First-principles data

| crystal | case | method | remark | lower bound on log10(r_uptake on Cu(111) / r_uptake on ZrO2) at 150 °C | lower bound on log10(r_uptake on Cu(111) / r_uptake on ZrO2) at 250 °C | lower bound on log10(r_uptake on Cu(111) / r_uptake on ZrO2) at 350 °C | maximum log10 ratio of uptake rates, Cu(111) over ZrO2, at 150 °C (upper bound) | maximum log10 ratio of uptake rates, Cu(111) over ZrO2, at 250 °C (upper bound) | maximum log10 ratio of uptake rates, Cu(111) over ZrO2, at 350 °C (upper bound) |
|---|---|---|---|---|---|---|---|---|---|
| bare Cu(111) against ZrO2(-111) (monoclinic, hydroxylated, 4.5 bridging OH per nm²) | initial uptake of HfCl4 after the inhibitor butylphosphonic acid (100 Pa; a full layer wherever it stays), precursor gas at 10 Pa | transition-state theory on optB88-vdW//r²SCAN+rVV10 (no better than guessing on published processes) | r2SCAN+rVV10 missed its lab check on sticking probabilities; first steps on ideal surfaces, not a film's selectivity; the limits are for a further step that takes 1 s or no time; this approach missed its lab check on selectivity; uptake on Cu(111) is rough; uptake on ZrO2 is rough | -17.3 | -12.1 | -12.2 | -5.9 | -4.9 | -4.1 |